crystal; symmetry; functional; result
trigonal ordered MoS0.5Se1.5; P3m1; r2SCAN+D3(BJ); "isotropic shear modulus μ (Hill approximation) 38.09 GPa; VRH-averaged elastic modulus E 92.68 GPa; single-crystal elastic constant C11 197.9 GPa; single-crystal elastic constant C12 49.04 GPa; single-crystal elastic constant C13 11.72 GPa"
trigonal Fe2TaP2; P-3m1; SevenNet-l3i5 (machine-learned potential); "isotropic shear modulus μ (Hill approximation) 74.16 GPa; VRH-averaged elastic modulus E 199.5 GPa; single-crystal elastic constant C11 332.5 GPa; single-crystal elastic constant C12 209.8 GPa; single-crystal elastic constant C13 155.9 GPa; single-crystal elastic constant C33 259.5 GPa"